DFT results

gas-phase dissociation GeMe3(NH2) → GeMe2(NH2) + CH3
functional: ωB97M-V//ωB97X-D3(BJ)
remark: not checked against measurements
bond dissociation energy at 0 K: 3.32 eV